Calculated properties

* Pt6GaSb (P4/mmm): LDA density of states within about 0.2 eV of the Fermi level 0.416 states/eV per atom
* Zr5Te4 (I4/m): PBEsol density of states within about 0.2 eV of the Fermi level 0.586 states/eV per atom
* Nb (Im-3m): LDA density of states within about 0.2 eV of the Fermi level 1.534 states/eV per atom, mean Fermi velocity 5.536 10⁵ m/s
* γ-ZrH (P42/mmc), at 12 GPa: r2SCAN density of states within about 0.2 eV of the Fermi level 0.439 states/eV per atom, mean Fermi velocity 4.269 10⁵ m/s